{"formula": "KAg3S2", "sg": "C2/m, #12", "xc": "r2SCAN meta-GGA", "volumetric mass density [g/cm^3]": 5.30, "decomposition energy (negative if stable) [meV per atom]": 20, "atomization energy per atom [eV atom⁻¹]": 3.05}
{"formula": "KLaF4", "sg": "I41/amd", "xc": "r²SCAN+rVV10", "volumetric mass density [g/cm^3]": 4.20, "decomposition energy (negative if stable) [meV per atom]": 33, "atomization energy per atom [eV atom⁻¹]": 5.48}
{"formula": "LiSi2BO6", "sg": "C2, #5", "xc": "r2SCAN meta-GGA", "volumetric mass density [g/cm^3]": 2.66, "decomposition energy (negative if stable) [meV per atom]": 36, "atomization energy per atom [eV atom⁻¹]": 6.23}
{"formula": "CsKFe4O7", "sg": "P63mc", "xc": "r2SCAN meta-GGA", "volumetric mass density [g/cm^3]": 4.22, "decomposition energy (negative if stable) [meV per atom]": 38, "atomization energy per atom [eV atom⁻¹]": 4.79}
{"formula": "BaBe2Si2", "sg": "I4/mmm, #139", "xc": "DFT (PBE)", "volumetric mass density [g/cm^3]": 3.98, "decomposition energy (negative if stable) [meV per atom]": 116, "atomization energy per atom [eV atom⁻¹]": 3.80, "DOS at the Fermi level [per eV per atom]": 0.19}
{"formula": "arsenic triiodide", "sg": "P21/c, #14", "xc": "r²SCAN+D4", "volumetric mass density [g/cm^3]": 4.75, "experiment": "AsI3 (hexagonal, R-3): density 4.73 g/cm³ (298 K)"}
{"formula": "CeIrIn5", "sg": "P4/mmm, #123", "xc": "r2SCAN meta-GGA", "volumetric mass density [g/cm^3]": 9.09, "decomposition energy (negative if stable) [meV per atom]": -48, "atomization energy per atom [eV atom⁻¹]": 3.82, "DOS at the Fermi level [per eV per atom]": 0.50}
{"formula": "PbGeTe3", "sg": "P-31m, #162", "xc": "r²SCAN+rVV10", "volumetric mass density [g/cm^3]": 6.74, "decomposition energy (negative if stable) [meV per atom]": 41, "atomization energy per atom [eV atom⁻¹]": 3.11, "DOS at the Fermi level [per eV per atom]": 0.56}